Calculated properties

a free-standing (010) film of 6 cation layers cut from non-polar orthorhombic (Pbcn) Hf0.5Zr0.5O2, indexed on a 4.9 × 5.7 × 5.2 Å cell, Hf and Zr in alternate planes, with 1 H2O taken up on each face per 26 Å² cell | r2SCAN+rVV10 (remark: not checked against measurements; it may have no barrier to the lower form; sensitive to the arrangement of H; only metastable) | cation interlayer relaxation Δd_1,2 vs. bulk (counted from the higher-E_vac surface): -0.9 % | cation interlayer relaxation Δd_2,3 vs. bulk (counted from the higher-E_vac surface): -0.2 % | cation interlayer relaxation Δd_3,4 vs. bulk (counted from the higher-E_vac surface): -0.2 % | cation interlayer relaxation Δd_4,5 vs. bulk (counted from the higher-E_vac surface): -0.3 % | cation interlayer relaxation Δd_5,6 vs. bulk (counted from the higher-E_vac surface): -1.3 %
P-3m1 hexagonal La2O3 (10-10) film, free-standing, 5 cation layers, indexed on a 3.9 × 3.9 × 6.1 Å cell, bare | r2SCAN+rVV10 (remark: this method missed its lab check) | cation interlayer relaxation Δd_1,2 vs. bulk (counted from the higher-E_vac surface): -1.6 % | cation interlayer relaxation Δd_2,3 vs. bulk (counted from the higher-E_vac surface): 0.9 % | cation interlayer relaxation Δd_3,4 vs. bulk (counted from the higher-E_vac surface): 0.9 % | cation interlayer relaxation Δd_4,5 vs. bulk (counted from the higher-E_vac surface): -1.6 %